Calculated properties

At the HSE06 on r2SCAN geometries level, an H atom (neighbours In at 1.79 Å (which has 4 O), Zn at 1.84 Å (3 O); nearest O at 2.52 and 2.52 Å) at an O vacancy holding one H (charge -1; as H on metal; the missing O was bonded to 2 In and 2 Zn; nearest metals Zn at 1.7 Å, In at 1.8 Å, Zn at 2.0 Å, In at 2.4 Å and In at 3.5 Å) in amorphous oxide with a metal composition of In:Ga:Zn = 2:1:3 (remark: such values missed their lab check, which had only other elements; a learned potential made the glass; it may ionize in a larger cell; metals trap two of the electrons, and in HSE06 such forms are almost never as stable as charge +1) shows a quadrupole coupling C_Q of ²H of 0.057 MHz and a field-gradient asymmetry η of 0.46.
According to LAK on r2SCAN geometries, an H atom (neighbours Ga at 1.58 Å (which has 4 O), Zn at 1.90 Å (3 O); nearest O at 2.49 and 2.65 Å) at interstitial H (charge -1; as H on metal; nearest metals Ga at 1.6 Å, Zn at 1.9 Å, Ga at 3.0 Å, Ga at 3.3 Å and Ga at 3.6 Å) in amorphous Ga-Zn oxide (Ga:Zn = 2:1) (remark: such values missed their lab check, which had only other elements; a learned potential made the glass; usually not the lowest form at this charge; includes a lasting rearrangement of the glass) has a quadrupole coupling C_Q of ²H of 0.067 MHz and a field-gradient asymmetry η of 0.42.